Q: What does DD-PBE0 on HSE06 geometries give for a substitutional C impurity at the O site neighboring a substitutional C impurity at the O site (C_O–C_O) in HfZrO4 in Pc, #7 (polar orthorhombic phase, Hf and Zr in alternate (001) planes, charge +1, spin 1/2, on the O site with 2 Hf and 2 Zr at a mean 2.19 Å and the O site with 2 Hf and 2 Zr at a mean 2.19 Å, about C1 symmetry, nucleus: Zr with 5 O at 2.04 to 2.25 Å and 2 C at 2.24 to 2.27 Å, 2.24 Å from the atom with the most spin) (remark: hardly checked against measurements for such a metal; this charge is never the stable one; the orbital term is left out, and may be large; the isotropic part lacks core polarization)?
A: The Zr-91 spin-dipolar hyperfine constant A_dip (A∥ = A_iso + 2A_dip) is -9.75 MHz.

Q: What does r²SCAN on HSE06 geometries give for Al on Zr's site next to Y on Zr's site in monoclinic ZrO2 in P21/c (charge -1, spin 1/2, about C1 symmetry, nucleus: Zr with 7 O at 2.03 to 2.33 Å, 3.72 Å from the atom with the most spin) (remark: this charge is never the stable one; the isotropic part lacks core polarization; in a test radical the isotropic part was over 25% off the all-electron value)?
A: The Zr-91 spin-dipolar hyperfine constant A_dip (A∥ = A_iso + 2A_dip) is -1.23 MHz.